* CrMn₂Te₃ (C2/m): MACE-MPA-0 (machine-learned potential) cell volume per atom 23.6 Å3/atom